Simulation summary

Formula, Symmetry, Case, Theory, Remark, Result
AuCsHgTe2, Cmme, -, PBEsol, -, theoretical minimum vertical band gap 1.011 eV
BaAl2SiSn, P3m1, -, PET-OMAD-S (machine-learned potential), -, compression modulus 47 GPa
CsNaS, P6_3/mmc, -, PBEsol, -, G_VRH 12.96 GPa; Hill Young's modulus EH 32.32 GPa; C11 46.11 GPa; C12 17.33 GPa; C13 12.63 GPa
AlO2Rb, I-42d, -, MS1, -, electron effective mass m* 0.39 m_0
AlCoNbNi, F-43m, -, SevenNet-l3i5 (machine-learned potential), -, lowest zone-center optical phonon frequency (negative if imaginary) -45.44 cm-1
AsNbOs, F-43m, -, GAM, without LO-TO splitting, top zone-centre optical mode 207 cm-1
IO3Rb, Pmn2_1, -, HSE06, -, absorption edge at α = 10 μm⁻¹ 3.980 eV; spectral reflectance at 589 nm 12.40 %; refractive index at 589 nm 2.087; k at 589 nm 0.000; refractive index at 193 nm 1.912; k at 193 nm 0.869
F6FeV, R-3, "+2% equibiaxial strain in (0001), other strain components zero", MACE-MPA-0 (machine-learned potential), without LO-TO splitting, top zone-centre optical mode 506 cm-1
B2PbS6Zr, R-3, -, HSE06, -, theoretical band gap 1.95 eV
Cs2MgIBr3, Immm, -, PBEsol, -, formation energy per atom -1.73 eV/atom
Co3Ge2Sn, P6/mmm, -, MS0, -, average volume per atom 14.0 Å^3/atom
Ag2RbPS4, I-42m, -, PBEsol, -, formation energy per atom -0.49 eV/atom